Simulation summary

Q: What does DFT-HSE06 give for ordered Sn0.2Si0.8 (space group Imm2, no. 44) (remark: doubtful: it includes the strain energy of another functional's geometry)?
A: The formation energy per atom is 0.1 eV atom⁻¹.